{"compound": "Y2GaTe (001) surface", "space_group": "Cmcm", "system": "6.2-Å-thick slab", "method": "HSE06", "theoretical band gap E_g [eV]": 0.00}
{"compound": "CaAg5F8", "space_group": "I-4", "system": "chlorine replacing fluorine (Cl_F) (2-fold site), 1 in every 16 substituted", "method": "N12", "remark": "doubtful: it includes the strain energy of another functional's geometry", "energy of substitution [eV]": 1.33}
{"compound": "Au2CuSnTe4", "space_group": "I-42m", "system": "neutral H interstitial, 32-atom cell", "method": "PBEsol", "largest host-atom relaxation distance [Å]": 0.212}
{"compound": "BaAl2Sn2 (100) surface", "space_group": "I4/mmm", "system": "4.7-Å-thick slab", "method": "PBEsol", "remark": "doubtful", "electronic density of states near the Fermi level (within about 0.2 eV) [states/eV per atom]": 0.456}
{"compound": "Ti2NbRu6Al3", "space_group": "P-3m1", "method": "optB86b-vdW", "remark": "doubtful: it includes the strain energy of another functional's geometry", "heat of formation [eV/atom]": -0.72}
{"compound": "TiV", "space_group": "P4/nmm", "system": "(001) surface, 6.4 Å film", "method": "HISS", "electronic density of states near the Fermi level (within about 0.2 eV) [states/eV per atom]": 0.715}
{"compound": "Sr5Bi3O", "space_group": "Fmmm", "system": "neutral strontium-on-bismuth antisite (Sr_Bi) (site 1 of 3), simulation box of 36 atoms", "method": "HISS", "remark": "doubtful: the average over energy may be far from the value at the Fermi level itself, and can even change the other way", "electronic density of states near the Fermi level (within about 0.4 eV) [states/eV per atom]": 0.181}
{"compound": "Sn2O3", "space_group": "C2/m", "method": "r2SCAN+D3(BJ)", "a-axis lattice constant [Å]": 14.60, "unit-cell edge length b [Å]": 3.213, "c-axis length [Å]": 7.920, "density [g/cm^3]": 6.005, "mean nearest-neighbor separation [Å]": 2.072, "conventional unit cell angle β [°]": 121.8}
{"compound": "CdO", "space_group": "I4/mcm", "method": "HSE06", "heat of formation [eV/atom]": -0.98, "experiment": "CdO (fcc, Fm-3m): formation enthalpy -258.2 kJ/mol (298 K)"}
{"compound": "Sb4S2SeTe3", "space_group": "P1", "system": "bromine replacing selenium (Br_Se), 1 in every 4 substituted", "method": "MACE-MPA-0+D3(BJ) (machine-learned potential)", "energy of substitution [eV]": -0.39}
{"compound": "Pt7Au2 (10-10) surface", "space_group": "P-31m", "system": "8.4-Å-thick slab", "method": "r2SCAN", "surface energy γ [J/m2]": 1.77}
{"compound": "Li2CdCoN2", "space_group": "Cm", "method": "r2SCAN", "Poisson's ratio (Hill)": 0.307, "polycrystalline longitudinal sound velocity [km s⁻¹]": 4.693, "shear sound speed (polycrystalline) [km s⁻¹]": 2.478, "Debye temperature Θ_D from the average sound velocity [K]": 368.2}
{"compound": "BaCuSi (100) surface", "space_group": "P4/nmm", "system": "6.2-Å-thick slab", "method": "rev-vdW-DF2", "vacuum work function [eV]": 2.49}
{"compound": "Lu5Ir2", "space_group": "C2/c", "method": "r2SCAN+SOC", "heat of formation [eV/atom]": -0.76}
{"compound": "In6GaSb7", "space_group": "P1", "system": "neutral gallium-on-antimony antisite (Ga_Sb) (site 7 of 7), 28-atom supercell, elemental reference states", "method": "r2SCAN", "energy of formation [eV]": 1.50}
{"compound": "Ac4O4Br3Cl", "space_group": "I4mm", "method": "r2SCAN", "electron effective mass [m0]": 0.51}